First-principles data

Compound, Symmetry, Case, Method, Remark, Principal ²⁷Al hyperfine value (smallest in size) [MHz], Principal ²⁷Al hyperfine value (middle in size) [MHz], Principal ²⁷Al hyperfine value (largest in size) [MHz]
wurtzite aluminium nitride, P6_3mc, "Zr replacing Al next to a vacancy on the Al sublattice, charge -1, spin 1/2, about C1 symmetry, nucleus: Al with 4 N at 1.87 to 1.90 Å, 1.87 Å from the atom with the most spin", hybrid DFT (HSE06), the isotropic part lacks core polarization, -27.4, -30.4, -30.9
alpha-aluminum(III) oxide, -, "Ca replacing Al next to a vacancy on the O sublattice, charge 0, spin 1/2, about C1 symmetry, nucleus: Al with 5 O at 1.76 to 1.98 Å, 3.79 Å from the atom with the most spin", hybrid DFT (HSE06), the isotropic part lacks core polarization, 25.0, 25.1, 40.2